Computed values

At the r2SCAN+rVV10 level, an S atom (in ClOS; bonded to O and Cl, and to O of the surface; accepting an H bond from O) of reacted SOCl2 (split into ClO2S (with O from the slab, on Hf) and Cl (on Hf)) on non-crystalline HfO2 carrying 6.7 OH per nm² of surface (coverage 0.84 per nm²) (remark: one small patch, and a learned potential made the glass; other products may be lower) shows an internuclear distance of the sulfur-oxygen bond of 1.52 Å, an internuclear distance of the sulfur-chlorine bond of 2.30 Å, a S(adsorbate)-O(surface) bond distance of 1.47 Å, a d(H···A) of the H-bond accepted from O of 2.64 Å and a vertical position with respect to the top non-H surface atom prior to adsorption of 0.2 Å.
At the r2SCAN+rVV10 level, an S atom (in OS; bonded to O, and to 2 Ru of the surface) of reacted SOCl2 (split into OS (on Al and Ru) and 2 × Cl (on Al and Ru)) on bare, unpassivated (110) RuAl (coverage 1.00 per nm²) (remark: other products may be lower) shows an internuclear distance of the sulfur-oxygen bond of 1.72 Å, a smallest r(S–Ru) to a substrate atom of 2.20 Å, a maximum bond length r_max(S–Ru_surf) of 2.26 Å and a vertical position with respect to the top non-H surface atom prior to adsorption of 1.7 Å.
According to r2SCAN+rVV10, an S atom (in OS; bonded to O, and to Si and Ni of the surface) of reacted SOCl2 (split into OS (on Ni and Si) and 2 × Cl (on Si)) on pristine (010) facet of Pnma NiSi (smallest lattice constant b) (coverage 0.89 per nm²) (remark: the thin slab distorts; the surface is metastable, as it has a lower form; other products may be lower) has an internuclear distance of the sulfur-oxygen bond of 1.68 Å, a S(adsorbate)-Si(surface) bond distance of 2.28 Å, a S(adsorbate)-Ni(surface) bond distance of 2.39 Å and a vertical position with respect to the top non-H surface atom prior to adsorption of 1.6 Å.